Relaxed structures from a DFT study of ZnEt2 adsorbed on Ge(111), with one H on each top Ge atom

They can include metastable forms and reference structures, such as a clean host or a free molecule. Learned potentials proposed many of the starting structures, and made any amorphous part.

A slab (C4Ge54H28Zn), relaxed in r2SCAN+rVV10 with the first 27 atoms held:
87
Lattice="11.9997 0 0 -5.9999 10.3921 0 0 0 34" pbc="T T F"
H 0 0 5
H 4 0 5
H 8 0 5
H -2 3.464 5
H 2 3.464 5
H 6 3.464 5
H -4 6.928 5
H 0 6.928 5
H 4 6.928 5
Ge 0 0 6.541
Ge 4 0 6.541
Ge 8 0 6.541
Ge -2 3.464 6.541
Ge 2 3.464 6.541
Ge 6 3.464 6.541
Ge -4 6.928 6.541
Ge 0 6.928 6.541
Ge 4 6.928 6.541
Ge 0 2.309 7.358
Ge 4 2.309 7.358
Ge 8 2.309 7.358
Ge -2 5.773 7.358
Ge 2 5.773 7.358
Ge 6 5.773 7.358
Ge -4 9.237 7.358
Ge 0 9.237 7.358
Ge 4 9.237 7.358
Ge 0 2.31 9.794
Ge 4.004 2.308 9.79
Ge 8.002 2.308 9.794
Ge -1.998 5.772 9.794
Ge 2.002 5.772 9.797
Ge 6.002 5.772 9.796
Ge -3.997 9.235 9.79
Ge 0.005 9.235 9.795
Ge 4.002 9.236 9.797
Ge 2.005 1.152 10.594
Ge 6.003 1.152 10.607
Ge 10.002 1.153 10.615
Ge 0.003 4.618 10.615
Ge 4.004 4.614 10.614
Ge 8.004 4.617 10.611
Ge -1.996 8.081 10.607
Ge 2.006 8.079 10.622
Ge 6.006 8.082 10.613
Ge 2.006 1.151 13.024
Ge 6.002 1.15 13.044
Ge -1.994 8.083 13.045
Ge 10.004 1.153 13.057
Ge 0.004 4.617 13.056
Ge 4.004 4.602 13.056
Ge 8.006 4.616 13.051
Ge 2.005 8.08 13.068
Ge 6.017 8.088 13.054
Ge 0.015 0.009 13.827
Ge 4.001 0 13.826
Ge 8 0.002 13.839
Ge 2 3.448 13.827
Ge -1.994 3.461 13.839
Ge 6.011 3.456 13.835
Ge -3.987 6.924 13.835
Ge 0 6.927 13.839
Ge 4.021 6.917 13.814
H 0.05 0.039 15.363
H 3.995 0.003 15.368
H 7.974 0.014 15.38
H 1.99 3.402 15.363
H 6.019 3.449 15.377
H -1.994 3.461 15.381
H -3.979 6.922 15.377
H -0.024 6.943 15.38
H 4.049 6.903 15.368
H 1.672 5.563 16.503
H 4.02 9.645 16.492
H 3.976 4.538 16.789
H 6.071 8.188 16.829
Zn 3.129 7.444 17.335
C 2.247 5.723 17.422
C 4.161 9.08 17.42
C 3.258 4.585 17.614
C 5.651 8.793 17.639
H 2.773 3.604 17.668
H 6.248 9.71 17.691
H 1.515 5.721 18.237
H 3.777 9.721 18.221
H 3.837 4.705 18.533
H 5.829 8.246 18.569

A slab (C4Ge54H28Zn), relaxed in r2SCAN+rVV10 with the first 27 atoms held:
87
Lattice="11.9997 0 0 -5.9999 10.3921 0 0 0 34" pbc="T T F"
H 0 0 5
H 4 0 5
H 8 0 5
H -2 3.464 5
H 2 3.464 5
H 6 3.464 5
H -4 6.928 5
H 0 6.928 5
H 4 6.928 5
Ge 0 0 6.541
Ge 4 0 6.541
Ge 8 0 6.541
Ge -2 3.464 6.541
Ge 2 3.464 6.541
Ge 6 3.464 6.541
Ge -4 6.928 6.541
Ge 0 6.928 6.541
Ge 4 6.928 6.541
Ge 0 2.309 7.358
Ge 4 2.309 7.358
Ge 8 2.309 7.358
Ge -2 5.773 7.358
Ge 2 5.773 7.358
Ge 6 5.773 7.358
Ge -4 9.237 7.358
Ge 0 9.237 7.358
Ge 4 9.237 7.358
Ge 0.004 2.308 9.797
Ge 4.001 2.306 9.796
Ge 8.001 2.308 9.793
Ge -1.997 5.768 9.793
Ge 2 5.771 9.796
Ge 6.004 5.773 9.793
Ge -4 9.238 9.793
Ge 0.002 9.236 9.793
Ge 4.002 9.234 9.793
Ge 2.003 1.152 10.623
Ge 6.003 1.152 10.612
Ge 10.002 1.152 10.605
Ge 0.003 4.615 10.623
Ge 4.005 4.617 10.605
Ge 8.004 4.616 10.611
Ge -1.999 8.078 10.596
Ge 2.004 8.08 10.611
Ge 6.003 8.081 10.611
Ge 10.001 1.149 13.041
Ge 4.017 4.622 13.043
Ge -2 8.077 13.027
Ge 2.007 1.145 13.07
Ge 6.004 1.149 13.052
Ge 0 4.62 13.07
Ge 8.005 4.616 13.05
Ge 2.003 8.079 13.051
Ge 6.005 8.079 13.051
Ge 2.019 3.467 13.817
Ge 6.009 3.458 13.834
Ge 9.999 3.451 13.836
Ge -3.991 6.925 13.831
Ge -0.003 6.937 13.829
Ge 4.006 6.927 13.835
Ge -1.987 10.373 13.83
Ge 2.006 10.387 13.833
Ge 5.996 10.387 13.837
H 9.981 3.427 15.378
H 2.043 3.477 15.371
H 6.011 3.465 15.376
H -3.978 6.93 15.372
H 4.013 6.921 15.376
H -0.026 6.975 15.366
H -1.965 10.329 15.366
H 2.013 10.388 15.375
H 5.969 10.38 15.378
H 2.01 0.743 16.534
H -0.339 4.817 16.513
H 4.063 2.21 16.82
H 1.942 5.875 16.851
Zn 1.124 2.95 17.364
C 0.22 4.659 17.442
C 2.165 1.321 17.452
C 3.658 1.612 17.643
H 4.257 0.697 17.693
C 1.208 5.813 17.66
H 0.706 6.786 17.707
H -0.528 4.646 18.242
H 1.796 0.689 18.268
H 3.85 2.169 18.564
H 1.77 5.699 18.591

A slab (C4Ge54H28Zn), relaxed in r2SCAN+rVV10 with the first 27 atoms held:
87
Lattice="11.9997 0 0 -5.9999 10.3921 0 0 0 34" pbc="T T F"
H 0 0 5
H 4 0 5
H 8 0 5
H -2 3.464 5
H 2 3.464 5
H 6 3.464 5
H -4 6.928 5
H 0 6.928 5
H 4 6.928 5
Ge 0 0 6.541
Ge 4 0 6.541
Ge 8 0 6.541
Ge -2 3.464 6.541
Ge 2 3.464 6.541
Ge 6 3.464 6.541
Ge -4 6.928 6.541
Ge 0 6.928 6.541
Ge 4 6.928 6.541
Ge 0 2.309 7.358
Ge 4 2.309 7.358
Ge 8 2.309 7.358
Ge -2 5.773 7.358
Ge 2 5.773 7.358
Ge 6 5.773 7.358
Ge -4 9.237 7.358
Ge 0 9.237 7.358
Ge 4 9.237 7.358
Ge 0.002 2.308 9.797
Ge 4 2.307 9.789
Ge 8.005 2.307 9.795
Ge -1.997 5.771 9.794
Ge 2 5.774 9.795
Ge 6.004 5.771 9.79
Ge -3.997 9.237 9.796
Ge 0.004 9.234 9.795
Ge 4.001 9.236 9.797
Ge 2.005 1.154 10.616
Ge 6.001 1.154 10.598
Ge 10.005 1.151 10.621
Ge 0.002 4.616 10.615
Ge 4.005 4.616 10.596
Ge 8.004 4.616 10.61
Ge -1.996 8.08 10.612
Ge 2.005 8.081 10.622
Ge 6.004 8.078 10.608
Ge 6.001 1.156 13.031
Ge 4.007 4.614 13.028
Ge 8.004 4.614 13.049
Ge 6.005 8.066 13.047
Ge 2.015 1.158 13.059
Ge 10.002 1.151 13.066
Ge 0.006 4.616 13.057
Ge -1.993 8.079 13.051
Ge 2.007 8.08 13.066
Ge 7.99 0.005 13.832
Ge -1.996 3.463 13.84
Ge 2.015 3.471 13.831
Ge 6.002 3.46 13.824
Ge -3.99 6.922 13.834
Ge 0.006 6.924 13.842
Ge 4.008 6.91 13.834
Ge -5.984 10.378 13.812
Ge -1.985 10.387 13.833
H 7.943 0.04 15.369
H 2.045 3.502 15.367
H 5.995 3.453 15.366
H 9.987 3.469 15.382
H -3.993 6.922 15.376
H 0.002 6.921 15.384
H 4.022 6.868 15.373
H -5.964 10.354 15.365
H -1.963 10.385 15.374
H 3.671 9.116 16.277
H 2.031 1.049 16.645
H 0.088 2.687 16.59
Zn 11.061 0.515 17.324
C 3.918 9.345 17.32
C 1.727 1.62 17.528
C 0.253 2.035 17.456
H 2.399 2.483 17.594
H 4.524 8.497 17.662
H 1.994 10.261 17.813
H 2.04 8.526 18.098
C 2.636 9.443 18.151
H -0.013 2.633 18.334
H 1.93 0.99 18.398
H 2.851 9.625 19.206

A slab (C4Ge54H28Zn), relaxed in r2SCAN+rVV10 with the first 27 atoms held:
87
Lattice="11.9997 0 0 -5.9999 10.3921 0 0 0 34" pbc="T T F"
H 0 0 5
H 4 0 5
H 8 0 5
H -2 3.464 5
H 2 3.464 5
H 6 3.464 5
H -4 6.928 5
H 0 6.928 5
H 4 6.928 5
Ge 0 0 6.541
Ge 4 0 6.541
Ge 8 0 6.541
Ge -2 3.464 6.541
Ge 2 3.464 6.541
Ge 6 3.464 6.541
Ge -4 6.928 6.541
Ge 0 6.928 6.541
Ge 4 6.928 6.541
Ge 0 2.309 7.358
Ge 4 2.309 7.358
Ge 8 2.309 7.358
Ge -2 5.773 7.358
Ge 2 5.773 7.358
Ge 6 5.773 7.358
Ge -4 9.237 7.358
Ge 0 9.237 7.358
Ge 4 9.237 7.358
Ge 0.002 2.308 9.794
Ge 4.001 2.308 9.79
Ge 8.006 2.311 9.796
Ge -1.998 5.771 9.795
Ge 2.002 5.774 9.796
Ge 6.004 5.773 9.797
Ge -3.999 9.236 9.795
Ge 0.006 9.236 9.79
Ge 4.003 9.237 9.798
Ge 2.004 1.153 10.608
Ge 6.004 1.154 10.597
Ge 10.006 1.153 10.617
Ge 0.004 4.617 10.612
Ge 4.005 4.615 10.607
Ge 8.004 4.618 10.622
Ge -1.992 8.083 10.599
Ge 2.004 8.082 10.617
Ge 6.003 8.08 10.621
Ge 2.009 1.151 13.046
Ge 6.004 1.153 13.029
Ge 4.007 4.604 13.045
Ge -1.989 8.085 13.032
Ge 10.007 1.153 13.06
Ge 0.005 4.616 13.052
Ge 8.006 4.617 13.066
Ge 1.999 8.088 13.061
Ge 6.01 8.08 13.067
Ge 0.014 0.001 13.84
Ge 7.998 0.009 13.832
Ge -1.991 3.462 13.843
Ge 2.006 3.458 13.833
Ge 6.006 3.45 13.834
Ge -3.976 6.934 13.832
Ge 0.001 6.925 13.834
Ge 3.999 6.914 13.815
Ge -1.988 10.39 13.824
H 0.045 0.011 15.381
H 7.967 0.04 15.368
H 5.995 3.413 15.373
H -1.984 3.461 15.385
H 2.014 3.458 15.375
H -0.014 6.924 15.376
H 3.99 6.885 15.368
H -3.927 6.968 15.369
H -1.979 10.385 15.366
H 6.403 5.627 16.351
H 3.97 9.616 16.477
H 2.029 8.004 16.735
Zn 5.031 7.493 17.306
C 6.169 5.928 17.378
C 3.85 9.025 17.392
C 2.382 8.622 17.567
H 1.716 9.491 17.62
H 5.57 5.106 17.789
H -3.904 6.882 17.784
H 8.059 5.172 18.192
C 7.461 6.089 18.186
H 4.163 9.68 18.212
H 2.224 8.044 18.481
H 7.256 6.345 19.228

The free adsorbate (C4H10Zn), relaxed in r2SCAN+rVV10:
15
C4H10Zn
Zn -0.647 0.368 -0.101
C -0.713 -2.544 0.137
C -1.584 -1.318 -0.163
H -1.287 -3.474 0.091
H 0.11 -2.642 -0.574
H -0.268 -2.493 1.133
H -2.42 -1.272 0.544
H -2.043 -1.419 -1.153
C 1.837 1.904 0.038
C 0.311 2.043 -0.035
H 2.238 1.371 -0.826
H 2.334 2.878 0.072
H 2.152 1.353 0.927
H -0.054 2.614 0.826
H 0.032 2.632 -0.916
